{"compound": "Y3AsBi2", "space_group": "P-3m1", "system": "on the lattice of Y3PBi2", "method": "HSE", "DOS near E_F (about ±0.2 eV) [states/eV per atom]": 0.126}
{"compound": "orthorhombic ZrTiC2", "space_group": "Pmmn", "method": "rev-vdW-DF2", "DOS near E_F (about ±0.2 eV) [states/eV per atom]": 0.150}
{"compound": "Pt2Cu", "space_group": "C2/c", "system": "on the lattice of Al2Cu", "method": "r²SCAN", "DOS near E_F (about ±0.2 eV) [states/eV per atom]": 1.157, "isotropically averaged Drude plasma energy [eV]": 4.657, "bulk resistivity × MFP, directional mean [10⁻¹⁶ Ω m²]": 8.139}
{"compound": "hexagonal LaRu3B2", "space_group": "P6/mmm", "method": "HSE", "DOS near E_F (about ±0.2 eV) [states/eV per atom]": 0.511}
{"compound": "orthorhombic TaAl2", "space_group": "Cmmm", "method": "LAK", "DOS near E_F (about ±0.2 eV) [states/eV per atom]": 0.407}
{"compound": "orthorhombic ZrTa2C2", "space_group": "Immm", "method": "HSE", "DOS near E_F (about ±0.2 eV) [states/eV per atom]": 0.252}
{"compound": "γ-TiCu", "space_group": "P4/nmm", "system": "(110) in-plane biaxial strain of +3%", "method": "GGA-PBEsol", "DOS near E_F (about ±0.2 eV) [states/eV per atom]": 0.611, "mean carrier speed at the Fermi energy [10⁵ m/s]": 3.880, "E(ε) − E(0) [meV atom⁻¹]": 19.70, "average in-plane stress (tensile positive) [GPa]": 7.305}
{"compound": "tetragonal Ca2AlN4", "space_group": "I4/mmm", "method": "r²SCAN", "DOS near E_F (about ±0.2 eV) [states/eV per atom]": 0.818}